DFT results

[r2SCAN+rVV10, against HSE06's band edges] Zn2MgTe3 [Cc], Na in an interstitial position (Na(i)): defect's donor level, below the conduction-band bottom = 0.34 eV, defect's acceptor level, above the valence-band top = 2.25 eV, defect's deepest level, from the nearer band edge = 0.34 eV
[r2SCAN, against HSE06's band edges] VCu3Se3S [R3m], Se vacancy (Vac(Se)): defect's donor level, below the conduction-band bottom = 0.94 eV, defect's deepest level, from the nearer band edge = 0.79 eV
[r2SCAN, against HSE06's band edges] Cd5OS4 [I-4m2], substitutional K on the Cd site (K(Cd)): defect's donor level, below the conduction-band bottom = 1.02 eV, defect's acceptor level, above the valence-band top = 0.72 eV, defect's deepest level, from the nearer band edge = 0.72 eV, peak of the defect's emission = 0.49 eV, defect's classical barrier to capture = 0.10 eV
[r2SCAN+rVV10, against HSE06's band edges] 2H-gallium(II) sulfide, P in an interstitial position (P(i)): defect's donor level, below the conduction-band bottom = 2.04 eV, defect's acceptor level, above the valence-band top = 0.79 eV, defect's deepest level, from the nearer band edge = 0.79 eV
[r2SCAN, against HSE06's band edges] beta-FeP4 [C2/c], interstitial H: defect's donor level, below the conduction-band bottom = 0.47 eV, defect's deepest level, from the nearer band edge = 0.47 eV, defect's acceptor level, above the valence-band top = 1.26 eV, formation energy of interstitial H⁺ at the valence-band top = 0.80 eV
[r2SCAN+rVV10, against HSE06's band edges] As2Te2Se [R-3m], Cl in an interstitial position (Cl(i)) (remark: relaxed again to a volume 8% larger than its try's): defect's donor level, below the conduction-band bottom = 0.34 eV, defect's acceptor level, above the valence-band top = 0.48 eV, defect's deepest level, from the nearer band edge = 0.34 eV
[r2SCAN, against HSE06's band edges] AIS (AgInS2) [Pna21], substitutional Sr on the In site (Sr(In)): defect's donor level, below the conduction-band bottom = 1.20 eV, defect's acceptor level, above the valence-band top = 0.41 eV, defect's deepest level, from the nearer band edge = 0.41 eV
[r2SCAN, against HSE06's band edges] MgZnSi2As4 [I-4], Tl on Mg's site: defect's donor level, below the conduction-band bottom = 0.11 eV, defect's deepest level, from the nearer band edge = 0.11 eV